With r2SCAN on HSE06 geometries, we obtain for a Ca–Ta defect pair (Ca_{Zr}–Ta_{Zr}) in monoclinic zirconium(IV) oxide (P21/c) (charge 0, spin 1/2, about C1 symmetry) (remark: this charge is never the stable one) a net spin on all the Ca atoms of 0.00 electrons, a net spin on all the O atoms of 1.04 electrons, a net spin on all the Ta atoms of 0.00 electrons and a net spin on all the Zr atoms of -0.04 electrons.